Within r2SCAN meta-GGA, YPt2B [P6_222] is found to have a per-atom electron population of the occupied Y(4d) states of 2.0, an occupied Y 4d band center relative to the Fermi level of -3.19 eV, a per-atom electron population of the occupied Pt(5d) states of 8.9, an occupied Pt 5d band center relative to the Fermi level of -3.98 eV, a per-atom electron population of the occupied B(2p) states of 2.6 and an occupied B 2p band center relative to the Fermi level of -4.65 eV.